One impact of a neutral 25 eV Ar atom on Si(111), with one OH on each top Si atom (incident along the normal, aimed at a point 0.1 Å from the highest Si atom, on a line that passes 0.70 Å from H 2.1 Å above the top and 0.18 Å from O 1.7 Å above the top, slab at 0 K, at the moment of the greatest force on the projectile) was studied in r2SCAN (remark: not checked against measurements; one trajectory, not a mean), where its potential energy relative to the slab at rest and the projectile at infinity equals 11.01 eV.
One impact of a neutral 25 eV Ar atom on β-Si3N4(0001) with 6.0 NH2 and 6.0 NH per nm², after 4.0 exchanges per nm² of NH2 for F (incident along the normal, on a line that passes 1.43 Å from F 0.2 Å below the top and 1.64 Å from H 0.8 Å below the top, slab at 0 K, at the moment of the greatest force on the projectile) was studied in r2SCAN (remark: not checked against measurements; one trajectory, not a mean), where its potential energy relative to the slab at rest and the projectile at infinity equals 11.42 eV.